Zn8S7Se (#6), ε_[010] = +1.5%, uniaxial / PET-MAD-S 1.6+D3(BJ) (machine-learned potential) / strain energy per atom: 1.113 meV/atom / uniaxial tensile stress (negative in compression): 1.263 GPa
HfTiNb2Si4 (#6), biaxially strained by +1.5% in the (100) plane, cell otherwise fixed / PET-OMAD-S (machine-learned potential) / strain energy per atom: 8.084 meV/atom / average in-plane normal stress (+ tensile, − compressive): 5.469 GPa
Pt4TiSi3 (#6), -1.6% isotropic strain within the (010) plane / MACE-MPA-0 (machine-learned potential) / strain energy per atom: 2.147 meV/atom / average in-plane normal stress (+ tensile, − compressive): -1.443 GPa
CoAg3 (#187), +2% isotropic strain within the (0001) plane / EAM (force field) / strain energy per atom: 7.938 meV/atom / average in-plane normal stress (+ tensile, − compressive): 3.824 GPa
In7PAs3Sb3 (#44), -3% isotropic strain within the (001) plane / PBE / strain energy per atom: 11.93 meV/atom / average in-plane normal stress (+ tensile, − compressive): -2.061 GPa
Cd3HgTe4 (#6), ε_[010] = -3%, uniaxial / Stillinger-Weber (force field) / strain energy per atom: 5.045 meV/atom / uniaxial tensile stress (negative in compression): -1.571 GPa
AuCuSn2 (#58), ε_[001] = -1%, uniaxial / CHGNet 0.3.0 (machine-learned potential) / strain energy per atom: 0.069 meV/atom / uniaxial tensile stress (negative in compression): -0.092 GPa
Sn2S3Se (#46), +1% isotropic strain within the (001) plane / PET-OMat-S (machine-learned potential) / strain energy per atom: 1.190 meV/atom / average in-plane normal stress (+ tensile, − compressive): 0.748 GPa
W6MoN7 (P-6m2), +2% biaxial strain in the (11-20) plane / PBEsol (remark: doubtful) / strain energy per atom: 19.35 meV/atom
Ta2AsP (#44), ε_[010] = +3%, uniaxial / r2SCAN / strain energy per atom: 10.21 meV/atom / uniaxial tensile stress (negative in compression): 6.701 GPa
NbTi3Si2Ge2 (#47), ε_[010] = +0.75%, uniaxial / PBEsol / strain energy per atom: 0.179 meV/atom / uniaxial tensile stress (negative in compression): 0.974 GPa
ideal beta-cristobalite SiO2, ε_[001] = +2.4%, uniaxial / r2SCAN / strain energy per atom: 2.669 meV/atom / uniaxial tensile stress (negative in compression): 2.240 GPa
Ba2Bi2O5 (#14), +2.4% isotropic strain within the (001) plane / PBE / strain energy per atom: 6.202 meV/atom / average in-plane normal stress (+ tensile, − compressive): 2.196 GPa
NaSnP (#186), +3% isotropic strain within the (10-10) plane / r2SCAN / strain energy per atom: 9.825 meV/atom / average in-plane normal stress (+ tensile, − compressive): 1.927 GPa
InGaAlN3 (#8), ε_[100] = +3%, uniaxial / SevenNet-0 (machine-learned potential) / strain energy per atom: 7.214 meV/atom / uniaxial tensile stress (negative in compression): 6.066 GPa
B2AsSb (P-4m2), -1% biaxial strain in the (001) plane / MACE-MPA-0+D3(BJ) (machine-learned potential) / strain energy per atom: 1.694 meV/atom / average in-plane normal stress (+ tensile, − compressive): -1.776 GPa
PtS2 (#164), ε_[1-100] = +1%, uniaxial / GFN1-xTB (tight binding) / strain energy per atom: -193.2 meV/atom / uniaxial tensile stress (negative in compression): -2.903 GPa
TiNbRu4Al2 (P4/mmm), -2% biaxial strain in the (001) plane / PET-OMAD-S (machine-learned potential) / strain energy per atom: 15.00 meV/atom / average in-plane normal stress (+ tensile, − compressive): -8.818 GPa
MnVP2 (#31), -3% [100] uniaxial strain, lateral dimensions fixed / PET-MAD-S 1.6 (machine-learned potential) / strain energy per atom: 10.59 meV/atom / uniaxial tensile stress (negative in compression): -9.574 GPa
InGaSnO5 (#10), -4.5% isotropic strain within the (001) plane / PBE / strain energy per atom: 42.81 meV/atom / average in-plane normal stress (+ tensile, − compressive): -11.40 GPa
cubic BaTiO3 (#221), +2.4% isotropic strain within the (110) plane / rigid-ion Morse (force field) / strain energy per atom: 15.18 meV/atom / average in-plane normal stress (+ tensile, − compressive): 7.612 GPa
paratellurite (TeO2), ε_[110] = -3.6%, uniaxial / PET-OMAD-S (machine-learned potential) / strain energy per atom: 8.156 meV/atom / uniaxial tensile stress (negative in compression): -5.331 GPa
GeSi7 (P-43m), -2.25% biaxial strain in the (001) plane, other dimensions held / Tersoff (force field) / strain energy per atom: 15.03 meV/atom / average in-plane normal stress (+ tensile, − compressive): -5.406 GPa
CsBa2AsBr2 (#187), +0.75% isotropic strain within the (0001) plane / PBE / strain energy per atom: 0.648 meV/atom / average in-plane normal stress (+ tensile, − compressive): 0.326 GPa